formula & symmetry & system & functional & result \\
\hline
Au2 In2 Sb1 & No. 156 & under 1 GPa & hybrid DFT (HSE06) & N(E) within ~0.2 eV of E$_F$ 0.324 states/eV per atom \\
P2 Pb1 Si1 & No. 156 & -4.5% (0001) biaxial strain, out-of-plane dimension fixed & DFT (LDA) & N(E) within ~0.2 eV of E$_F$ 0.318 states/eV per atom; mean carrier speed at the Fermi energy 3.605 10⁵ m/s \\
Pt5PbP & P4/mmm & - & rVV10 & N(E) within ~0.2 eV of E$_F$ 0.351 states/eV per atom \\
Co3 Ir3 Ta1 W1 & No. 38 & under 5 GPa & DFT-PBEsol & N(E) within ~0.2 eV of E$_F$ 0.674 states/eV per atom; spin polarization P close to the Fermi level 1.34 %; largest atomic spin magnetic moment 0.059 Bohr magnetons \\
Hf3AuN & Pm-3m & - & DFT-PBEsol & N(E) within ~0.2 eV of E$_F$ 0.525 states/eV per atom; isotropic shear modulus μ (Hill approximation) 93.13 GPa; VRH-averaged elastic modulus E 240.5 GPa; elastic stiffness c11 364.9 GPa; elastic stiffness c12 105.5 GPa; elastic stiffness c44 74.43 GPa \\
Zr3W2 & I4/mmm & +1.6% uniaxial strain along [001], other dimensions held & r2SCAN+SOC & N(E) within ~0.2 eV of E$_F$ 1.422 states/eV per atom; energy relative to the unstrained structure 2.130 meV atom⁻¹; σ$_{uniaxial}$ (tensile > 0) 2.090 GPa \\
C2 Se1 Sn1 Ti4 & No. 187 & - & DFT (r2SCAN) & N(E) within ~0.2 eV of E$_F$ 0.432 states/eV per atom \\
Ag1 Cu3 Zn4 & No. 123 & -0.75% [001] uniaxial strain & DFT (r2SCAN) & N(E) within ~0.2 eV of E$_F$ 0.231 states/eV per atom \\
Sb1 Ta5 & No. 189 & - & DFT-PBEsol & N(E) within ~0.2 eV of E$_F$ 0.921 states/eV per atom; energy per atom referenced to the P2/m structure 224.7 meV atom⁻¹ \\
MnP-type NiGe & - & sheared by +1.5% between the [010] and [100] axes & DFT-PBEsol & N(E) within ~0.2 eV of E$_F$ 0.300 states/eV per atom; energy relative to the unstrained structure 1.105 meV atom⁻¹; τ$_{shear}$ 1.794 GPa \\
La2Ti2HfZrPt4 & C222 & - & r2SCAN+SOC & N(E) within ~0.2 eV of E$_F$ 0.762 states/eV per atom \\
Au2 Ga3 Zn3 & No. 155 & - & DFT-PBEsol & N(E) within ~0.2 eV of E$_F$ 0.195 states/eV per atom \\
Pd2 Pt1 Sc4 Zn1 & No. 166 & - & DFT (LDA) & N(E) within ~0.2 eV of E$_F$ 0.804 states/eV per atom \\
Cu3 Ti2 V2 & No. 156 & - & HISS & N(E) within ~0.2 eV of E$_F$ 0.561 states/eV per atom \\
S4 V5 & No. 87 & -0.5% [001] uniaxial strain & MS-B86bl & N(E) within ~0.2 eV of E$_F$ 0.591 states/eV per atom \\
Ti2ReIr2CoAl2 & P-4m2 & - & LDA (VWN) & N(E) within ~0.2 eV of E$_F$ 0.310 states/eV per atom; largest atomic spin magnetic moment 0.000 Bohr magnetons \\